Simulation summary

| formula | symmetry | system | method | δIS (Ir, rel. to Ir metal) [mm/s] |
|---|---|---|---|---|
| Mg2IrP | Amm2 | 193Ir Mössbauer spectrum | DFT-r2SCAN | 0.54 |